## Si$_3$TiO$_8$ in #215
DFT-PBEsol results
V/N: 8.2 A^3/atom

## FeCoB2 in Amm2, -2% uniaxial strain along [100]
DFT-PBE results
V/N: 7.8 A^3/atom

## double perovskite MgLa$_2$ZrO$_6$, +0.75% uniaxial strain along [100]
MACE-MPA-0 (machine-learned potential) results
V/N: 13.7 A^3/atom

## Ge4SSeTe2, sheet
rev-vdW-DF2 results
remark: doubtful
ionization potential (IP): 4.72 eV